Calculated properties

[r2SCAN meta-GGA] SrSc12S19 (space group P6_3/mmc): computed Eg = 1.7 eV
[r2SCAN meta-GGA] Ag2Se (space group C2/m): computed Eg = 1.7 eV; vs measured: Ag2Se (orthorhombic, P212121): band gap = 0.15 eV